Simulation summary

Compound & System & Theory & Remark & Result \\
\hline
amorphous HfO2 with 6.7 OH per nm² & bis(ethylcyclopentadienyl)ruthenium adsorbed on a full inhibitor layer of bis(dimethylamino)dimethylsilane (bound by SiMe2(NMe2)2 + H* → SiC4H12N* + C2H7N; 1.7 per nm²), less one molecule per cell,, 1.19 nm² cell & r2SCAN+rVV10 & not checked against measurements; one patch of a glass that a learned potential made & molecular adsorption energy, E(surface + molecule) − E(surface) − E(molecule) -1.33 eV \\
bare TiN(100) slab & reaction MoCl5 → MoCl4* + Cl* at a full inhibitor layer of octylphosphonic acid (bound by OctPO3H2 → PC8H18O3* + ½ H2; 5.0 per nm²), 1.78 nm² cell & rev-vdW-DF2//r2SCAN+rVV10 & not checked against measurements; a product has no bond to the surface, and might desorb & energy change of reaction from isolated reactants to adsorbed products -1.35 eV \\
SiO$_2$(101) in the α-cristobalite phase functionalized with Si-H groups at 4.9 nm⁻² & reaction HfCp(NMe2)3 → Hf(C5H5)(NMe2)2* + NMe2* (opening one of the surface's Si-O bonds; HfCp(NMe2)3 = (cyclopentadienyl)tris(dimethylamido)hafnium), 1.63 nm² cell, gas at 10 Pa & transition-state theory on r2SCAN+rVV10 & this method missed its lab check on sticking probabilities; a lower path may exist; with estimated vibrations & log10(ν / s⁻¹) of the reaction out of the adsorbed state at 250 °C 10.6; log10(k/s⁻¹) from the adsorbed state at 250 °C -16.0 \\
bare (0001) face of ruthenium & reaction Ru(tmm)(CO)3 → Ru(tmm)(CO)2* + CO* (Ru(tmm)(CO)3 = tricarbonyl(trimethylenemethane)ruthenium) at a full inhibitor layer of butylsilane (bound by SiH3(nBu) → SiC4H10* + H2; 6.3 per nm²), 1.57 nm² cell & optB88-vdW//r2SCAN+rVV10 & not checked against measurements; from a constrained structure, not a true saddle; other bonds change too; the inhibitors move aside, over an unknown barrier; the reference layer relaxed to a lower form & TS energy relative to separated reactants 7.23 eV; activation energy E$_a$ referenced to the adsorbed state 7.72 eV; ΔE‡ shift of the TS level by the inhibitor (inhibited − uninhibited, best site on each) 10.38 eV \\
bare (110) face of tungsten & reaction [C6H6N]* + Hf(MeCp)2Me(OMe) → Me* + [C6H6N]Hf(MeCp)2(OMe)* (Hf(MeCp)2Me(OMe) = methoxo(methyl)bis(methylcyclopentadienyl)hafnium) at a full inhibitor layer of aniline (bound by aniline → C6H6N* + ½ H2; 2.7 per nm²), 1.48 nm² cell, gas at 10 Pa & transition-state theory on r2SCAN+rVV10 & not checked against measurements; an unconfirmed saddle; with estimated vibrations & log10(net TOF / s⁻¹) at 150 °C, without competing reactions -8.6; log10(net TOF / s⁻¹) at 250 °C, without competing reactions -8.0; log10(net TOF / s⁻¹) at 350 °C, without competing reactions -7.6 \\